PBEsol+DMFT run on TaMn4Zn (F-43m), neutral Zn-on-Ta antisite, 24-atom cell finished: largest lasting moment of a d shell in the paramagnet = 0.744 μB, largest instantaneous moment of a d shell = 2.120 μB
PBEsol+DMFT run on Ru3MnV2 (101) (P4/mmm), film 5.7 angstroms in thickness (remark: not the ground state) finished: largest lasting moment of a d shell in the paramagnet = 3.893 μB, largest instantaneous moment of a d shell = 3.999 μB
PBEsol+DMFT run on Fe2Hf3Si4 (C2/m), (010) surface, 3.9 Å film finished: largest lasting moment of a d shell in the paramagnet = 1.742 μB, largest instantaneous moment of a d shell = 2.239 μB
PBEsol+DMFT run on PdSrF6 (R-3m), O-for-F substitution, 1 of 24 replaced finished: largest lasting moment of a d shell in the paramagnet = 0.115 μB, largest instantaneous moment of a d shell = 1.106 μB
PBEsol+DMFT run on NiHf2AsP (P63/mmc), Pt-for-Ni substitution, 1 of 6 replaced finished: largest lasting moment of a d shell in the paramagnet = 0.031 μB, largest instantaneous moment of a d shell = 0.965 μB
PBEsol+DMFT run on MnTiSc2Si2 (P-4m2), Cr-for-Mn substitution, 1 of 4 replaced finished: largest lasting moment of a d shell in the paramagnet = 1.661 μB, largest instantaneous moment of a d shell = 2.556 μB
PBEsol+DMFT run on B2 TiRu (Pm-3m), Li substituting for Ti, 1 in 16 finished: largest lasting moment of a d shell in the paramagnet = 0.057 μB, largest instantaneous moment of a d shell = 1.558 μB
PBEsol+DMFT run on MnAl (Pm-3m), (110) surface, 6.2 Å film finished: largest lasting moment of a d shell in the paramagnet = 3.387 μB, largest instantaneous moment of a d shell = 3.548 μB
PBEsol+DMFT run on B2 AlIr (Pm-3m), Rh-for-Ir substitution, 1 of 16 replaced finished: largest lasting moment of a d shell in the paramagnet = 0.079 μB, largest instantaneous moment of a d shell = 1.119 μB
PBEsol+DMFT run on wolframite nickel(II) tungstate, C-for-O substitution (next to 2 Ni and 1 W), 1 of 16 replaced (remark: not the ground state) finished: largest lasting moment of a d shell in the paramagnet = 1.857 μB, largest instantaneous moment of a d shell = 1.901 μB
PBEsol+DMFT run on VRh2Ga (I4/mmm), (100) surface, 5.9 Å film finished: largest lasting moment of a d shell in the paramagnet = 2.058 μB, largest instantaneous moment of a d shell = 2.579 μB
PBEsol+DMFT run on MoWTa2N4 (P2/m), Hf-for-Ta substitution (site 2 of 2), 1 of 8 replaced finished: largest lasting moment of a d shell in the paramagnet = 0.085 μB, largest instantaneous moment of a d shell = 1.643 μB